## an N dangling bond (backed by three Ga) with added H near the interface of Al2O3 on GaN(0001), 1.2 Å into the GaN from interface 2, the N face, (000-1), of GaN against Al2O3
HSE06 results
remark: one site in one model; a lower structure may be missing; not checked against measurements
passivation energy referenced to molecular H$_{2}$ (negative = exothermic, E$_{F}$ at mid-gap of GaN): -2.22 eV

## V_O–2H complex near the a-SiO$_{2}$/a-InGaZnO$_{4}$ interface in model 2, 1.7 Å into the amorphous SiO2 from interface 1
HSE06 results
remark: one site in one model; includes a wider rearrangement of the stack; the passivant doesn't stay bonded at the defect; an unsure charge correction; its depth differs with its charge; not checked against measurements
passivation reaction energy at the midgap Fermi level of amorphous InGaZnO$_{4}$, chemical potential set by H$_{2}$ molecules (negative if exothermic): -4.16 eV

## missing O atom with H added, near the boundary of amorphous HfO$_{2}$ on amorphous InGa$_{3}$Zn$_{2}$O$_{8}$, 0.7 Å into the amorphous InGa3Zn2O8 from interface 2
HISS results
remark: one site in one model; a lower structure may be missing; the passivant doesn't stay bonded at the defect; a nearby site is lower; a lower state of another sort isn't counted; includes a wider rearrangement of the stack; its depth differs with its charge; not checked against measurements
passivation reaction energy at the midgap Fermi level of amorphous InGa$_{3}$Zn$_{2}$O$_{8}$, chemical potential set by H$_{2}$ molecules (negative if exothermic): -1.67 eV

## N dangling bond (backed by three Ga) with added H near the interface of Si3N4 on the polar faces of Al0.25Ga0.75N, 1.0 Å into the Al0.25Ga0.75N from interface 2, the N face, (000-1), of Al0.25Ga0.75N against Si3N4
HSE06 results
remark: one site in one model; a lower structure may be missing; not checked against measurements
passivation energy referenced to molecular H$_{2}$ (negative = exothermic, E$_{F}$ at mid-gap of Al$_{0.25}$Ga$_{0.75}$N): -2.19 eV

## H added to a threefold-coordinated C atom (bonded to three Si) near the interface of SiO$_{2}$ with the polar surfaces of 4H-SiC (model 2), 0.9 Å into the 4H-SiC from interface 2, the C face, (000-1), of 4H-SiC against SiO2
HISS results
remark: one site in one model; a lower structure may be missing; the same calculation in HSE06 missed its lab check
passivation reaction energy E$_{r}$ w.r.t. H$_{2}$ molecules, with the Fermi energy at the centre of the 4H-SiC band gap (negative values exothermic): -2.19 eV

## Ga dangling bond (backed by two As and one O) with added H near the interface of Al2O3 on cation-terminated In0.5Ga0.5As(001), 0.4 Å into the In0.5Ga0.5As from interface 1, the upper cation-terminated (001) face of In0.5Ga0.5As against Al2O3
HISS results
remark: one site in one model; a lower structure may be missing; not checked against measurements
passivation energy referenced to molecular H$_{2}$ (negative = exothermic, E$_{F}$ at mid-gap of In$_{0.5}$Ga$_{0.5}$As): -0.32 eV

## Ge dangling bond (backed by two Ge and one Si) with added H near the interface of SiO2 on relaxed Si0.25Ge0.75(001), 0.5 Å into the Si0.25Ge0.75 from interface 2
r2SCAN results
remark: one site in one model; a lower structure may be missing; the same calculation in HSE06 missed its lab check
passivation energy referenced to molecular H$_{2}$ (negative = exothermic, E$_{F}$ at mid-gap of Si$_{0.25}$Ge$_{0.75}$): -0.53 eV

## an O vacancy with added 2 H near the interface of monoclinic HfO2(001) on amorphous SiO2, 0.5 Å into the monoclinic HfO2 from interface 2
HSE06 results
remark: one site in one model; includes a wider rearrangement of the stack; a nearby site is lower; a lower state of another sort isn't counted; not checked against measurements
passivation reaction energy (negative if exothermic) exchanging atoms with H2 molecules (Fermi level at mid-gap of monoclinic HfO2): -1.36 eV